Formula  Space group  Functional  Electron effective mass m* [m₀]
KRb4CuO2Se  P4/mmm  DFT-r2SCAN  0.59